Calculated properties

InGaAs2, recoiling Ga atom, CuAu-ordered zinc blende structure, bonded to 4 As, 144-atom cell at 0 K, kicked along [0.33 -1 -0.5], 25° from pointing at a bonded neighbour, on a line that passes 1.0 Å from the As atom 2.3 Å ahead, one trajectory after a recoil of 11.9 eV | r2SCAN molecular dynamics | recoil atom kinetic energy after 654.13 fs: 0.20 eV | recoil atom kinetic energy after 976.63 fs: 0.14 eV
C-substituted InSb (F-43m, 6.25% C occupancy on the In site, 9.0×10²⁰ cm⁻³), periodic array of neutral dopants, at the undoped r2SCAN+rVV10 lattice, no spin-orbit coupling | DFT-r2SCAN (remark: not checked against measurements; its carriers are neither clearly free nor bound) | ΔE_VBM (doped minus undoped, host cores aligned): -0.063 eV | VBM spectral weight: 89 % | VBM weight on C: 1.0 %
amorphous SiOCN with 11 at.% H (Si40O40N18C10H14 model), reaction Si-C + HCl → Si-Cl + H-C of one molecule with one Si-C bond, at one 2.02 Å bond picked as typical, with the attacked Si bonded to 2 O and 2 C, and the leaving C to 4 Si at angles of 100°, 110° and 122° to the bond | transition-state theory on r2SCAN+rVV10 (remark: not checked against measurements; the glass is a bond-switching model; other bonds change too; the highest of 2 saddles; no tunnelling or back reaction) | base-10 logarithm of the ZPE-inclusive rate prefactor in s⁻¹ at 25 °C: 11.3 | log₁₀ of the elementary-step rate constant in s⁻¹ once the molecule has reached the bond, at 400 °C: -4.1 | common logarithm of the rate per bond in s⁻¹ at sorption equilibrium with 1 bar of gas at 400 °C: -8.7 | base-10 logarithm of the ZPE-inclusive rate prefactor in s⁻¹ at 400 °C: 12.1 | log₁₀ of the elementary-step rate constant in s⁻¹ once the molecule has reached the bond, at 900 °C: 3.0 | common logarithm of the rate per bond in s⁻¹ at sorption equilibrium with 1 bar of gas at 900 °C: -2.7
hydroxylated (-111) surface of monoclinic ZrO2 with 4.5 bridging OH groups per nm², surface O atom (bonded to 3 Zr, and to W of the adsorbate; 0.8 Å below the adsorbate-free surface's top heavy atom) beside intact adsorbed WF6, coverage 0.75 per nm² | r2SCAN on r2SCAN+rVV10 geometries (remark: a bond of the surface opens) | O Bader charge (ground state): -1.23 e | final-state partial charge on O from Bader analysis, including the charge of the core hole: -0.79 e
elementary step RuH2* + H* → RuH* + H2* on Al/Ru-terminated RuAl(110) | optB88-vdW//rev-vdW-DF2 (remark: this method puts whole depositions too far uphill) | reaction energy for separately adsorbed reactants and products: 0.29 eV
alpha-quartz SiO2, nearest-neighbor P_Si–v_Si pair, net spin 1 μB at charge -2 and 0 μB at charge -3, in a metastable form at charge -2 | DFT-HSE06 (remark: one charge is never the lowest (negative U); an unsure charge correction; such energies were too low in their lab check) | E_em for electron capture at q = -2 (vertical, if radiative): 1.74 eV | vertical optical transition energy for electron ionization at q = -3: 4.30 eV | vertical emission energy for radiative hole capture at charge state -3: 3.52 eV | vertical hole photoionization energy of the defect in charge state -2: 6.08 eV
Wulff-shaped particle of brookite (Pbca) TiO2, with water at a chemical potential of -1.0 eV from a free molecule's energy at 0 K, from bulk and surface energies alone | PBEsol on r2SCAN+rVV10 geometries (remark: the same calculation in r2SCAN+rVV10 missed its lab check; probably wrong, as the bulk phases come out in the wrong order) | equivalent sphere diameter above which it is more stable than the rutile (P42/mnm) phase (at that phase's density): 2.5 nm
As-substituted CdTe (F-43m, 6.25% As occupancy on the Te site, 9.0×10²⁰ cm⁻³), periodic array of neutral dopants, at the undoped r2SCAN+rVV10 lattice, no spin-orbit coupling | TASK on r2SCAN geometries (remark: not checked against measurements) | ΔE_VBM (doped minus undoped, host cores aligned): 0.132 eV | VBM spectral weight: 93 % | VBM weight on As: 8.9 % | change in CBM energy due to doping, with the host atom cores as reference: 0.026 eV | fraction of spectral weight preserved at the conduction band edge: 100 % | As contribution to the conduction band minimum: 2.9 %
Hf in hcp Ru at the symmetric tilt grain boundary with boundary plane (11-22) and rotation axis [1-100], most stable site, one solute atom per 0.95 nm² | DFT-r2SCAN | shortest Hf-Ru distance from the solute: 2.69 Å | q_Bader of the Hf solute: 1.64 e | Voronoi polyhedral volume of the Hf solute atom: 15.2 Å³
wurtzite Al0.75Sc0.25N with 8.33% of the anions replaced by As, stress-free, one quasi-random Al36Sc12N44As4 cell, uniform polarization reversal through the layered hexagonal structure | r2SCAN+rVV10 (remark: not checked against measurements) | polarisation switching barrier: 235.1 meV per formula unit | ΔE(reversed − initial), same dopant site occupancy: 35.2 meV per formula unit | spontaneous polarisation along c, taken as half the switched charge: 104.3 μC/cm2
beta-Si3N4, nearest-neighbor P_Si–P_Si pair, net spin 0 μB at charge 0 and 1 μB at charge -1 | DFT-HSE06 (remark: it has rearranged away from the named sites; one charge is never the lowest (negative U)) | acceptor ionization energy (0/1−): 4.86 eV | (0/1−) acceptor level below the conduction band: 0.91 eV
hexagonal GaN, Pd_Ga, charge +1, spin 1, about C3v symmetry, nucleus: N with 4 Ga at 1.93 to 1.95 Å, 4.92 Å from the atom with the most spin, mean of 6 alike | r2SCAN on HSE06 geometries (remark: in a test radical the isotropic part was over 25% off the all-electron value) | ¹⁴N isotropic hyperfine coupling constant: 1.98 MHz | ¹⁴N dipolar HFCC A_dip (A∥ = A_iso + 2A_dip): 0.67 MHz
ZrC (Fm-3m), cleavage along the (210) plane | DFT-r2SCAN (remark: this method missed its lab check; leaves out plastic flow and lattice trapping) | ideally brittle (Griffith) mode I toughness, minimised over crack front orientation: 1.42 MPa m^0.5 | ideally brittle (Griffith) mode I toughness, maximised over crack front orientation: 1.43 MPa m^0.5
clean (100) surface of germanium with p(2×2) ordering of buckled dimers, Sn atom (bonded to 4 N) of intact adsorbed Sn(NMe2)4, coverage 0.78 per nm² | HSE06 ΔSCF on r2SCAN+rVV10 geometries (remark: not checked against measurements; at best metastable, as a reacted form is lower; less sure, as electrons probably drifted into a level that the hole pulls down) | Sn 3d5/2 binding-energy shift from the gas-phase Sn(NMe2)4 reference (Sn bonded to 4 N): -0.39 eV
Nb(NH2)F4 + NH3 → Nb(NH2)2F3 + HF (gas-phase protonolysis) | r2SCAN-D4//ωB97X-D3(BJ) (remark: the same calculation in ωB97M-V missed its lab check on activation energies; the saddle lies below the separated products) | singlet TS enthalpy relative to isolated reactants (T = 298 K): 57.0 kJ mol⁻¹
HF2⁻-mediated Sn–O bond scission in the SnO2 model cluster Sn(OH)3-OSn(OH)3 in water, 6 further explicit waters, etchant at 1 mol/L, an alternative to the lowest path found, a path on which the metal first binds the new group | r2SCAN-D4/SMD//B3LYP-D4 (remark: this method missed its lab check; the metal has fewer neighbors than in many solids, so may react far more easily than its film; the metal may hold too few waters; ωB97M-V's barriers on metals are below measured ones; forms with a further bridge, which can be much lower, were left out) | Gibbs free energy barrier at 25 °C (largest rise from the reactants or any preceding minimum): 66.8 kJ mol⁻¹
gas-phase GaF3···SiCl4 adduct formed prior to ligand exchange to GaClF2 and SiCl3F, singlet | ωB97X-D3(BJ) | Si–F separation for the bond created by the reaction: 3.30 Å | silicon-fluorine bond order from Mayer analysis for the bond that the reaction forms: 0.02
Si0.5Ge0.5(100), with OH on each dimer's Si and H on its Ge, on alternate sides of the row, N atom (in C8H25N4Zr; bonded to 2 C and Zr; one of 3 alike) of reacted Zr(NMe2)4 (turned into C8H25N4Zr (with H from the slab, on O)), coverage 0.82 per nm² | r2SCAN+rVV10 (remark: one random arrangement of the alloy; other products may be lower) | smallest bonded N–C distance: 1.44 Å | maximum N–C bond length: 1.45 Å | nitrogen–zirconium bond length: 2.06 Å | Δz above the uppermost heavy atom of the adsorbate-free surface: 3.2 Å
initially clean Mo(100) surface with N at a coverage of 1.3 × 10¹⁴ cm⁻², recoil ejection of MoN from the surface, kick along the outward normal to the group MoN as a whole with ligands that it shared with its neighbours, which has 9 Mo-Mo and 4 N-Mo bonds to the surface and whose Mo lies 0.60 Å below the highest atom, 0.79 nm² cell at 0 K, one trajectory after a recoil of 8.047 eV, the departing fragment being the kicked atoms with any ligands that hung on them, less any that have broken away | r2SCAN molecular dynamics | magnetic moment within the departing fragment's atomic spheres at 15.04 fs: 1.59 μB | magnetic moment within the departing fragment's atomic spheres at 30.85 fs: 2.47 μB | magnetic moment within the departing fragment's atomic spheres at 53.29 fs: 3.74 μB | magnetic moment within the departing fragment's atomic spheres at 75.75 fs: 4.09 μB | magnetic moment within the departing fragment's atomic spheres at 101.01 fs: 4.13 μB | magnetic moment within the departing fragment's atomic spheres at 145.92 fs: 4.51 μB
a shorted capacitor of wurtzite Al0.86B0.14N (0001) between Rh(111) electrodes, 8 cation planes thick, ordered alloy with zigzag chains of the rarer cation, fcc Rh strained to fit the film, abrupt single-domain model, planes counted from the interface that the polarization points away from | r2SCAN+rVV10 (remark: not checked against measurements) | avg. cation Bader charge, cation plane no. 7: 2.36 e | avg. cation Bader charge, cation plane no. 8: 2.28 e
amorphous mixed oxide of indium, gallium and zinc in the atomic proportions 2:3:1, O atom (bonded to 2 In, 1 Ga and 1 Zn; 2.45 Å from the defect) at an O vacancy with one H 2.6 Å away (charge -1; as H on metal; the missing O was bonded to 3 In; the metals nearest to the vacant site are In at 1.5 Å, In at 2.0 Å, In at 2.3 Å, Ga at 3.1 Å and Zn at 3.2 Å) | DFT-r2SCAN (remark: such values missed their lab check; a learned potential made the glass; metals trap two of the electrons, and in HSE06 such forms are almost never as stable as charge +1) | ¹⁷O C_Q: 3.98 MHz | η (EFG): 0.63
cubic CdTe, I_Te | DFT-HSE06 (remark: this method missed its lab check) | max. stable charge state q: 1 e | minimum stable charge state: 0.00 e
Hf0.5Zr0.5O2 in the tetragonal P42/nmc phase with 3.12% anion-site N substitution and compensating vacancies on 1.56% of the O sites, clamped to the polar phase's (001) plane at -2% biaxial strain, in its own lowest orientation, one quasi-random Hf16Zr16O61N2 cell | r2SCAN+rVV10 | effective coordination number (ECN) of Hf: 6.7 | average bond length of Hf: 2.123 Å | effective coordination number (ECN) of Zr: 6.8 | average bond length of Zr: 2.149 Å | effective coordination number (ECN) of O: 3.4 | average bond length of O: 2.136 Å
hydroxylated monoclinic HfO2(001), with 7.6 bridging OH per nm², surface O atom (bonded to H and 2 Hf, and to Mg of the adsorbate; 0.2 Å above the adsorbate-free surface's top heavy atom) beside the adsorbed product of the step O-H* + MgCp2 → O-Mg(C5H5)* + CpH, coverage 0.95 per nm² | HSE06 ΔSCF on r2SCAN+rVV10 geometries (remark: its lab check passed, but had no case like this; the product may have lower forms) | O 1s binding energy (referenced to the vacuum level of the adsorbate-free surface, calibrated to one measured line): 537.01 eV | ΔBE(O 1s) vs. the substrate peak: 1.70 eV
rhombohedral Bi2Se3 (R-3m), Pd_i | r2SCAN+rVV10 with HSE06 band edges (remark: a lower state may be missing; a charge may not be stable; this method missed its lab check on levels) | ZPL energy for hole capture by the 0 charge state: 0.45 eV
amorphous In-Ga-Zn oxide (In:Ga:Zn = 4:1:1), In atom (bonded to 5 O; to 6 O without the defect; 2.49 Å from the defect) at an O vacancy (charge +2; the missing O was bonded to 4 In; nearest metals In at 2.2 Å, In at 2.5 Å, In at 2.5 Å, In at 2.6 Å and In at 3.1 Å) | DFT-r2SCAN (remark: not checked against measurements; a learned potential made the glass; without the cell's charged background, about 0.2 eV higher per unit of positive charge; with the core hole its sign may differ) | In 1s XPS binding energy shift (initial-state approximation) referenced to the mean of all In sites in the defect-free film: 0.74 eV | In 1s binding energy shift in the initial-state approximation, relative to the same atom without the defect: 0.51 eV
Si(100)-(2×1), with one NH2 and one H on each dimer, and every NH2 on the same side of the row, band of the antisymmetric N-H stretch of NH2 bonded to Si (the lower in wavenumber of 2 such; one mode per cell) at the reacting site after the step N-H* + MoO2Cl2 → N-MoO2Cl* + HCl, 1.2 nm² cell | DFT-PBEsol (remark: not checked against measurements; the product may have lower forms) | absolute IR intensity A per cell (E-field perpendicular to the surface): 2.5 km/mol
Ti_Zn-doped Zn2SnO4 (P4122) at 6.25% site fraction, 1.5×10²¹ Ti/cm³, periodic array of neutral dopants, site beside 6 O, at the undoped r2SCAN lattice, site symmetry 2, no spin-orbit coupling | DFT-r2SCAN (remark: the same calculation in HSE06 missed its lab check; the Fermi level is uncertain) | Fermi energy measured from the top of the valence band: 3.443 eV | doping-induced increase in optical bandgap: 1.431 eV
adsorbed MoOCl4 on Si-terminated Mo3Si(110) carrying 7.4 pre-adsorbed Cl per nm², 1.35 nm² cell | optB88-vdW//rev-vdW-DF2 (remark: the same calculation in rev-vdW-DF2 missed its lab check on clean surfaces; the layer rearranges into a higher form than its reference, and a lower one may exist; it binds differently on the clean surface) | adsorption energy relative to that on the clean surface (positive = destabilized): 2.21 eV
bare InP(110), etch step CH2F2(g) → CH2F (on 1 P) + F (on 1 In) (CH2F2 breaking its C-F bond), 1.47 nm² cell | HSE06-D3(BJ)//r2SCAN+rVV10 (remark: not checked against measurements) | E(TS) − E(adsorbed state): 1.07 eV | transition-state energy relative to the separated reactants: 0.71 eV | transition-state energy relative to the final state, E_TS − E_FS: 1.73 eV | overall activation barrier (maximum energy increase from any state to a subsequent one): 1.07 eV
perovskite superlattice with SrTiO3 and CaTiO3 layered parallel to the (001) plane, 1 and 3 cation planes in turn, stress-free, space group Pmc21, pseudocubic axes a ≤ b, single domain at 0 K and fixed strain | r2SCAN+rVV10 with PBEsol's Born charges and ε∞ (remark: this method missed its lab check; functionals disagree over twofold along one direction; omits the quantum motion that keeps real SrTiO3 non-polar) | smallest principal component of the static permittivity tensor: 158 | median eigenvalue of the static permittivity tensor ε_s: 230 | highest principal value of the static permittivity tensor: 337
Ti5Si3 grown by thermal ALD on Si/Ti-terminated Ti5Si3(0001) with a Ti(CH3CH(CH3)O)4 → Si2Cl6 → H2 cycle, doses: 10 Pa for 2 s then 100 Pa for 10 s then 100 Pa for 10 s, with 5 s purges | a mean-field microkinetic model on r2SCAN+rVV10//rev-vdW-DF2 (worse than guessing on published processes) (remark: this model missed its lab check; the model has no sink for the precursor's carbon, so any that stays limits growth; some by-products' volatility is assumed; no growth of Ti5Si3, with solid SiO2 favoured; that may be false, as this functional puts deposition too far uphill) | net growth per cycle of silicon at a deposition temperature of 300 °C: -0.011 atoms/nm² | net growth per cycle of titanium at a deposition temperature of 300 °C: -0.018 atoms/nm²